Calculated properties

## LuNiAs [Pnma]
r2SCAN results
E_f: -1.0 eV/atom

## TlW2O6 [Cmmm]
r2SCAN results
E_f: -2.1 eV/atom

## ZnGa5TiN7 [P1]
r2SCAN results
E_f: -0.7 eV/atom

## BeZnP4 [P21/c]
r2SCAN results
E_f: -0.3 eV/atom

## WNa8O6 [R-3, no. 148]
r2SCAN results
E_f: -1.7 eV/atom

## K4MgAl2SiO8 [P-4]
r2SCAN results
E_f: -2.7 eV/atom

## Nb14LiO15 [Pmmm, no. 47]
r2SCAN results
E_f: -2.2 eV/atom

## Co2La4LiNaO12 [R-3, no. 148]
r2SCAN results
E_f: -2.5 eV/atom

## Bi4Ta32Hf2NaCs [P4/mmm, no. 123]
r2SCAN+rVV10 results
E_f: 0.0 eV/atom

## Ga2Be11Pd13 [Cmmm, no. 65]
PBEsol results
E_f: -0.6 eV/atom

## Sr4KP2I3 [P-3m1, no. 164]
r2SCAN results
E_f: -1.7 eV/atom

## LuPaZrO6 [C2/c]
HSE06 results
E_f: -3.7 eV/atom